| crystal | symmetry | case | functional | remark | result |
|---|---|---|---|---|---|
| MgPtPdAl | F-43m | (110) surface, 17.4 Å film | HISS | - | mean density of states in a window of roughly ±0.2 eV centred on EF 0.306 states/eV per atom |
| Ag₂Pt | #10 | (100) slab, slab thickness = 6.9 Å | r2SCAN meta-GGA | - | mean density of states in a window of roughly ±0.2 eV centred on EF 0.408 states/eV per atom |
| ZnAg₂La₃ | #123 | - | HSE06 hybrid DFT | - | mean density of states in a window of roughly ±0.2 eV centred on EF 0.603 states/eV per atom |
| Au3Cu | Pm-3m | (311) surface, 3.6 Å film | HSE06 hybrid DFT | doubtful | mean density of states in a window of roughly ±0.2 eV centred on EF 0.227 states/eV per atom |
| SnInAu | #216 | (110) slab, slab thickness = 11.7 Å | SCAN+rVV10 | - | mean density of states in a window of roughly ±0.2 eV centred on EF 0.412 states/eV per atom |
| Ti2V2CN3 | R-3m | - | DFT (PBEsol) | - | mean density of states in a window of roughly ±0.2 eV centred on EF 0.528 states/eV per atom; isotropic shear modulus μ (Hill approximation) 194.7 GPa; E_Hill 483.5 GPa; C11 559.0 GPa; C12 175.2 GPa; C13 201.6 GPa |
| La3Fe2N3P2 | I4/mmm | - | r2SCAN+rVV10 | - | mean density of states in a window of roughly ±0.2 eV centred on EF 0.391 states/eV per atom |
| Ni2B | Pnma | (001) surface, 9.3 Å film | MS1 | - | mean density of states in a window of roughly ±0.2 eV centred on EF 0.562 states/eV per atom |